r²SCAN+U predicts that the lithium aluminum molybdenum oxide Li2AlMoO4 (Cmc21) has a formation enthalpy of -2.5 eV atom⁻¹.
r²SCAN gives the Sc-Nb-Al compound ScNbAl4 (F-43m) a formation enthalpy of -0.5 eV atom⁻¹.
r²SCAN+rVV10 gives the rubidium lutetium fluoride RbLu2F7 (Imma) a formation enthalpy of -4.0 eV atom⁻¹.
r²SCAN+U gives the copper manganese fluoride CuMnF4 (P21) a formation enthalpy of -2.4 eV atom⁻¹.
GGA-PBE gives the radium chloride RaCl2 (Fm-3m) a formation enthalpy of -2.6 eV atom⁻¹.
r²SCAN predicts that Na6ZnS4 (P63mc) has a formation enthalpy of -1.2 eV atom⁻¹.
r²SCAN predicts that the rubidium praseodymium oxide RbPrO2 (Cmcm) has a formation enthalpy of -2.6 eV atom⁻¹.
r²SCAN+U predicts that Sr9FeO10 (Cm) has a formation enthalpy of -2.9 eV atom⁻¹.
HSE gives Ag3SbO4 (P2/c) a formation enthalpy of -0.6 eV atom⁻¹.
r²SCAN gives KRuO4 (I41/a) a formation enthalpy of -1.2 eV atom⁻¹.
r²SCAN predicts that MnSbF8 (P-1) has a formation enthalpy of -2.5 eV atom⁻¹.
GGA-PBE gives the europium palladium antimonide EuPdSb (Pnma) a formation enthalpy of -1.0 eV atom⁻¹.